DFT results

When Ba$_4$Ga$_3$Ge in Pmm2 is calculated with MACE-MPA-0 (machine-learned potential), the volume per atom is 35 Å³ per atom.

We ran SOGGA11 on Sc$_4$P$_3$Bi in Pm$\bar{3}$m (in the unit cell of Y$_4$P$_3$Bi) and found that its speed of sound (longitudinal, polycrystalline) is 4.577 km/s, its shear sound speed (polycrystalline) is 2.893 km/s and its Debye temperature derived from elastic moduli is 321.7 K.